First-principles data

Formula; Space group; Functional; Result
AsNb2P; Pmc21; PBEsol; "arithmetic mean of the Voigt and Reuss shear moduli 90.37 GPa; Hill Young's modulus E_H 228.2 GPa; Poisson's ratio ν_H in the Hill approximation 0.263; longitudinal wave velocity of the polycrystalline aggregate 6.216 km s⁻¹; transverse wave speed c_T in a polycrystalline solid 3.526 km s⁻¹; θ_D^el 457.0 K"
Rb3OI; Pm-3m; PET-MAD-S 1.6 (machine-learned potential); "arithmetic mean of the Voigt and Reuss shear moduli 12.20 GPa; Hill Young's modulus E_H 29.94 GPa; single-crystal elastic constant C11 41.12 GPa; single-crystal elastic constant C12 6.90 GPa; single-crystal elastic constant C44 9.70 GPa; Poisson's ratio ν_H in the Hill approximation 0.228"